DFT results

* surface-fluorinated monoclinic HfO2(-111) (F coverage: 18.3 atoms/nm²), ligand transfer F* + AlCl(CH3)2 → Cl* + AlF(CH3)2, which hands Cl to a top Hf atom (originally bonded to 5 F and 3 O; already with 1 Cl in place of as many F), surface unit cell of 1.31 nm²: r²SCAN+rVV10 (remark: not checked against measurements; the ligand ends on another atom; the starting surface has a lower form; the surface is metastable, as it has a lower form) reaction energy (from the separated reactants to the separated products) 0.10 eV, desorption energy of the gaseous product 0.97 eV
* amorphous Si3N4 with 4.3 NH2 and 4.3 NH per nm², bis(cyclopentadienyl)dimethylhafnium adsorbed on a full inhibitor layer of acetic acid (bound by AcOH + NH2* → C2H3O2* + NH3; 4.3 per nm²), 1.16 nm² cell, gas at 10 Pa: transition-state theory on rev-vdW-DF2//r²SCAN+rVV10 (remark: not checked against measurements; one patch of a glass that a learned potential made; the slab has a lower form; with estimated vibrations) log10 of the equilibrium fractional coverage by the intact molecule, ignoring reactions (250 °C) -7.6
* α-quartz silica (P3221), B_{Si}, net spin moment: 2 μB for charge +1, 1 μB for charge 0, metastable defect configuration for charge 0: DD-r²SCAN (remark: the same atoms are lower as another defect) transition level above valence band (+1/0) 1.76 eV, transition level below conduction band (+1/0) 8.83 eV
* Cu native-oxide surrogate, Cu2O(100) with 5.6 bridging OH per square nanometer, reaction C3H9OSi* + H* → C3H10OSi at a full inhibitor layer of (dimethylamino)trimethylsilane (bound by SiMe3(NMe2) + H* → SiC3H9* + C2H7N; 2.8 per nm²), 1.43 nm² surface unit cell: transition-state theory on HSE06-D3(BJ)//r²SCAN+rVV10 (remark: r2SCAN+rVV10 missed its lab check on layers' densities and losses; with estimated vibrations) Arrhenius activation energy of desorption of the gaseous product (250 °C) 1.46 eV, log10 of the rate constant of desorption of the gaseous product in s⁻¹ (250 °C) 4.1
* bare Mo(110), reaction Mo(NMe2)4 → C8H23MoN4* + H* (by C-H scission; Mo(NMe2)4 = tetrakis(dimethylamido)molybdenum) at a full inhibitor layer of butanethiol (bound by BuSH → C4H9S* + ½ H2; 5.9 per nm²), less one molecule per cell,, 1.54 nm² cell: optB88-vdW//r²SCAN+rVV10 (remark: not checked against measurements; a product has no bond to the surface, and might desorb) reaction energy (from the separated reactants to the adsorbed products) 0.50 eV
* amorphous-phase InGaZnO4, Ga atom (bonded to 5 O; 2.61 Å from the defect) at an O vacancy holding two H (charge +2; as one H on metal and a hydroxyl; the missing O was bonded to 2 In, 1 Ga and 1 Zn; nearest metals Ga at 2.0 Å, In at 2.2 Å, Zn at 2.5 Å, In at 2.5 Å and Zn at 3.2 Å): LAK on r²SCAN geometries (remark: such values missed their lab check; a learned potential made the glass) quadrupole coupling C_Q of ⁷¹Ga 16.1 MHz
* ligand exchange in water (C6H15NO3 + [Ru(H2O)6]³⁺ ⇌ [Ru(C6H15NO3)(H2O)3]³⁺ + 3 H2O), ligand, in any protonation state: triethanolamine: PBE0-D3(BJ)/SMD//B3LYP-D4 with 12 explicit outer waters (remark: the same calculation in ωB97M-V/SMD missed its lab check; the method's mean absolute error on like measurements is 2.2 log units) log10 of the binding constant at 25 °C 12.4
* amorphous phase of In-Ga-Zn-O with 3:1:1 cation stoichiometry, In atom (bonded to 5 O; 3.88 Å from the defect) at an O vacancy (charge +2; the missing O was bonded to 2 In and 1 Ga; nearest metals Ga at 1.9 Å, In at 2.2 Å, In at 2.2 Å, In at 3.4 Å and In at 3.8 Å): DFT-r2SCAN (remark: such values missed their lab check, which had only other elements; a learned potential made the glass; includes a lasting rearrangement of the glass) quadrupole coupling C_Q of ¹¹⁵In 228 MHz, field-gradient asymmetry η 0.79